First-principles data

When nickel at the asymmetric Σ9 (111)/(-1-15)[1-10] tilt boundary in face-centered cubic copper (most stable site, one solute atom per 1.00 nm²) is calculated with r2SCAN, the shortest Ni-Cu distance from the solute is 2.40 Å, the Bader charge of the Ni solute is -0.11 e and the Voronoi volume of the Ni solute is 10.9 Å³.